Computed values

[rev-vdW-DF2] α-cristobalite SiO2(101) with 4.9 single silanols per nm², band of the O-H stretch of weakly hydrogen-bonded OH bonded to Si (one mode per cell) at the reacting site after the step Y-O-H* + HfCl4 → Y-O-HfCl3* + HCl (earlier: YCp3 binds at O-H and loses Cp as CpH, then H2O replaces the grafted group's Cp with OH, releasing CpH (twice)), 1.6 nm² cell (remark: one OH had gained or lost an atom beforehand, which the equation doesn't show; the product may have lower forms): mean bond length ⟨r⟩ of the stretching bonds = 0.976 angstrom